DFT results

Formula, Symmetry, Functional, Remark, Result
Lu3In2N5, C2/m, LDA, doubtful, directional harmonic mean hole mass ⟨1/mh*⟩⁻¹ 0.837 m_e
Ti2SnPb3O9, P4/mmm, PBE, -, electron band mass 0.69 m_e